Formula & Symmetry & System & Method & Remark & ¹⁷O quadrupolar coupling constant C$_{Q}$ [MHz] & N↑ − N↓ in the atom's Voronoi cell [electrons] \\
\hline
monoclinic HfO$_{2}$ & P2$_{1}$/c & Ti–vacancy complex (Ti$_{Hf}$–Vac$_{O}$), charge -1, spin 1/2, on the O site with 3 Hf at a mean 2.08 Å, about C1 symmetry, nucleus: O with 3 Hf at 2.10 to 2.22 Å and 1 Ti at 2.19 Å, 2.19 Å from the atom with the most spin & r²SCAN on HSE06 geometries & - & 0.88 & 0.018 \\
alpha-quartz SiO$_{2}$ & - & vanadium on the Si site, charge 0, spin 1/2, about C2 symmetry, nucleus: O with 2 Si at 1.61 Å, 3.59 Å from the atom with the most spin, mean of 2 alike & r²SCAN on HSE06 geometries & - & -5.15 & 0.001 \\
alpha-Al2O3 & R-3c & In on Al's site, charge +1, spin 1/2, about C1 symmetry, nucleus: O with 3 Al at 1.86 to 2.06 Å and 1 In at 2.37 Å, with the most spin & r²SCAN on HSE06 geometries & - & -7.23 & 0.429 \\
ordered Hf$_{0.5}$Zr$_{0.5}$O$_{2}$ & Pc & Ga on the Hf site, polar orthorhombic phase, Hf and Zr in alternate (001) planes, charge 0, spin 1/2, about C1 symmetry, nucleus: O with 1 Hf at 2.03 Å, 1 Ga at 2.05 Å and 1 Zr at 2.15 Å, 2.55 Å from the atom with the most spin & r²SCAN on HSE06 geometries & a lower, rearranged state exists & -1.97 & 0.107 \\